Calculated properties

Tl2TeO2F4 (C2/m)
functional: r²SCAN+rVV10 shifted to the HSE06 gap
onset of direct absorption at 1 per μm: 4.38 eV
computed onset above band gap: 0.32 eV
onset of direct absorption at 10 per μm: 4.46 eV
direct absorption at 589 nm: 0.00 per μm
efficiency of an ideal solar cell 0.5 μm thick by direct absorption: 0.0 %

Na2CaMnF6 (R3, No. 146)
functional: r²SCAN+U shifted to the HSE06 gap
onset of direct absorption at 1 per μm: 7.05 eV
computed onset above band gap: 1.83 eV
onset of direct absorption at 10 per μm: 8.53 eV
direct absorption at 589 nm: 0.00 per μm
efficiency of an ideal solar cell 0.5 μm thick by direct absorption: 0.0 %

NaLi2YCl6 (R3, No. 146)
functional: r²SCAN shifted to the HSE06 gap
onset of direct absorption at 1 per μm: 6.69 eV
computed onset above band gap: 0.08 eV
onset of direct absorption at 10 per μm: 6.80 eV
direct absorption at 589 nm: 0.00 per μm
efficiency of an ideal solar cell 0.5 μm thick by direct absorption: 0.0 %

C21H23NO5S (P1, No. 1)
functional: r²SCAN+rVV10 shifted to the HSE06 gap
onset of direct absorption at 1 per μm: 4.08 eV
computed onset above band gap: 0.02 eV
onset of direct absorption at 10 per μm: 4.56 eV
direct absorption at 589 nm: 0.00 per μm
efficiency of an ideal solar cell 0.5 μm thick by direct absorption: 0.0 %

Pr2(I2O6)(IO3)4 (P2_1/c, No. 14)
functional: r²SCAN shifted to the HSE06 gap
remark: 4f levels left out
onset of direct absorption at 1 per μm: 4.94 eV
computed onset above band gap: 0.01 eV
onset of direct absorption at 10 per μm: 5.20 eV
direct absorption at 589 nm: 0.00 per μm
efficiency of an ideal solar cell 0.5 μm thick by direct absorption: 0.0 %

ScInSnF6 (P3m1, No. 156)
functional: r²SCAN+rVV10 shifted to the HSE06 gap
onset of direct absorption at 1 per μm: 4.24 eV
computed onset above band gap: 0.19 eV
onset of direct absorption at 10 per μm: 4.35 eV
direct absorption at 589 nm: 0.00 per μm
efficiency of an ideal solar cell 0.5 μm thick by direct absorption: 0.0 %

calcium magnesium orthosilicate olivine
functional: r²SCAN shifted to the HSE06 gap
onset of direct absorption at 1 per μm: 6.97 eV
computed onset above band gap: 0.44 eV
onset of direct absorption at 10 per μm: 7.76 eV
direct absorption at 589 nm: 0.00 per μm
efficiency of an ideal solar cell 0.5 μm thick by direct absorption: 0.0 %

C14H12ClNO2 (P-1, No. 2)
functional: r²SCAN+rVV10 shifted to the HSE06 gap
onset of direct absorption at 1 per μm: 3.31 eV
computed onset above band gap: 0.01 eV
onset of direct absorption at 10 per μm: 3.34 eV
direct absorption at 589 nm: 0.00 per μm
efficiency of an ideal solar cell 0.5 μm thick by direct absorption: 1.9 %

ScPaGeO6 (P-31c, No. 163)
functional: r²SCAN shifted to the HSE06 gap
onset of direct absorption at 1 per μm: 4.79 eV
computed onset above band gap: 0.08 eV
onset of direct absorption at 10 per μm: 5.42 eV
direct absorption at 589 nm: 0.00 per μm
efficiency of an ideal solar cell 0.5 μm thick by direct absorption: 0.0 %

neodymium orthoantimonate (P2_1/c, No. 14)
functional: r²SCAN shifted to the HSE06 gap
remark: 4f levels left out
onset of direct absorption at 1 per μm: 4.42 eV
computed onset above band gap: 0.27 eV
onset of direct absorption at 10 per μm: 5.17 eV
direct absorption at 589 nm: 0.00 per μm
efficiency of an ideal solar cell 0.5 μm thick by direct absorption: 0.0 %

tetragonal strontium titanium oxide (I4/mcm, No. 140)
functional: r²SCAN shifted to the HSE06 gap
onset of direct absorption at 1 per μm: 3.72 eV
computed onset above band gap: 0.34 eV
onset of direct absorption at 10 per μm: 4.04 eV
direct absorption at 589 nm: 0.00 per μm
efficiency of an ideal solar cell 0.5 μm thick by direct absorption: 0.6 %

KLiNd2Mo4O16 (C2/c, No. 15)
functional: r²SCAN shifted to the HSE06 gap
remark: 4f levels left out
onset of direct absorption at 1 per μm: 4.89 eV
computed onset above band gap: 0.12 eV
onset of direct absorption at 10 per μm: 5.11 eV
direct absorption at 589 nm: 0.00 per μm
efficiency of an ideal solar cell 0.5 μm thick by direct absorption: 0.0 %